Mg2SnGeO6 [R3] | DFT (r2SCAN) | reciprocal of the direction-averaged inverse hole effective mass: 1.928 m₀
tetragonal In2GaYN4 [I-4, tetragonal] | mBJ | reciprocal of the direction-averaged inverse hole effective mass: 2.815 m₀